Computed values

## antimony(III) telluride, primary Te recoil, tetradymite structure, bonded to 6 Sb, 140-atom cell at 0 K, at r2SCAN+rVV10's lattice, kicked about 3° off [0001], 48° from pointing at a bonded neighbour, on a line that passes 2.4 Å from the Sb atom 2.1 Å ahead, one trajectory after a recoil of 10.9 eV
RPBE on r2SCAN geometries results
remark: not checked against measurements
energy stored in the relaxed damage: 3.55 eV

## indium phosphide (space group F-43m), primary P recoil, bonded to 4 In, 144-atom cell at 0 K, kicked along [-0.08 -1 -0.75], 33° from pointing at a bonded neighbour, on a line that passes 0.7 Å from the P atom 4.1 Å ahead, one trajectory after a recoil of 15.7 eV
PBEsol on r2SCAN geometries results
remark: not checked against measurements
energy stored in the relaxed damage: 3.29 eV

## gallium phosphide (space group F-43m), primary Ga recoil, bonded to 4 P, 144-atom cell at 0 K, kicked about 3° off [110], 38° from pointing at a bonded neighbour, on a line that passes 0.2 Å from the Ga atom 3.9 Å ahead, one trajectory after a recoil of 14.3 eV
r2SCAN results
remark: not checked against measurements
energy stored in the relaxed damage: 6.43 eV

## gallium antimonide (space group F-43m), primary Sb recoil, bonded to 4 Ga, 144-atom cell at 0 K, kicked along [0.17 -1 0.01], 48° from pointing at a bonded neighbour, on a line that passes 1.8 Å from the Ga atom 4.8 Å ahead, one trajectory after a recoil of 15.7 eV
PBEsol on r2SCAN geometries results
remark: not checked against measurements
energy stored in the relaxed damage: 1.23 eV

## aluminium fluoride, primary Al recoil, α-AlF3 structure, bonded to 6 F, 176-atom cell at 0 K, kicked about 3° off [11-20], 38° from pointing at a bonded neighbour, on a line that passes 0.2 Å from the Al atom 4.8 Å ahead, one trajectory after a recoil of 61.6 eV
r2SCAN results
remark: not checked against measurements
energy stored in the relaxed damage: 11.06 eV

## boron nitride (space group F-43m), primary B recoil, bonded to 4 N, 184-atom cell at 0 K, kicked along [-1 1 0.2], 43° from pointing at a bonded neighbour, on a line that passes 0.3 Å from the B atom 2.5 Å ahead, one trajectory after a recoil of 117 eV
r2SCAN results
remark: not checked against measurements
energy stored in the relaxed damage: 30.17 eV

## gallium nitride (space group P63mc), primary N recoil, wurtzite structure, bonded to 4 Ga, 192-atom cell at 0 K, kicked about 3° off the line of one of its bonds, towards that neighbour, 3° from pointing at a bonded neighbour, 71° from the c axis, on a line that passes 0.1 Å from the Ga atom 1.9 Å ahead, one trajectory after a recoil of 29.7 eV
r2SCAN results
remark: not checked against measurements
energy stored in the relaxed damage: 8.17 eV